* Sc₂Pd₆B (space group #123): DFT (r2SCAN) energy of formation -0.75 eV per atom